DFT results

When unstrained PbSe (halite, Fm-3m) is measured, the band gap is 0.26 eV (298 K). When rock-salt lead selenide (space group Fm-3m) (uniaxial [111] strain of -3%, laterally clamped) is calculated with HSE06@PBE, the calculated band-gap energy is 0.45 eV.
We ran r²SCANh on WNbCsO6 (space group Imma) (+4.5% (100) biaxial strain) and found that its calculated smallest direct gap is 3.849 eV.
When a sheet of BiSbTe3 is calculated with LAK (remark: doubtful), the ionization energy is 5.18 eV.
When PbCl2-type barium chloride is calculated with DFT-PBE, the calculated smallest direct gap is 5.047 eV.
We ran DFT-PBE on Ti2CN (space group P4/mmm) and found that its cell volume per atom is 9.9 Å^3/atom.
We ran GFN1-xTB (tight binding) on PtIr7 (space group Cmmm) (+1.2% (010) biaxial strain) and found that its total energy per atom referenced to zero strain is 5.077 meV per atom and its direction-averaged in-plane stress σip (positive for tension) is 3.412 GPa.
When GeSiO4 (space group P321) is calculated with DFT-PBEsol, the E_f is -2.17 eV/atom.
We ran DFT-PBE on ZnCdSSe (space group P3m1) and found that its mh* (harmonic average over directions) is 0.303 mₑ.